First-principles data

compound  space group  method  result
LaY3LuP5  Cm  r2SCAN  average distance between Y and its 6 nearest neighbours 2.863 Å; average distance between La and its 6 nearest neighbours 2.918 Å
YMoN3  P2_1/m  HSE06  average distance between Y and its 6 nearest neighbours 2.362 Å
Y2Sc4AsS5  P1  r2SCAN  average distance between Y and its 6 nearest neighbours 2.736 Å
LaYLu4N6  C2  r2SCAN  average distance between Y and its 6 nearest neighbours 2.440 Å; average distance between Lu and its 6 nearest neighbours 2.412 Å
Bi4Y3InO12  P1  r2SCAN  average distance between Y and its 6 nearest neighbours 2.280 Å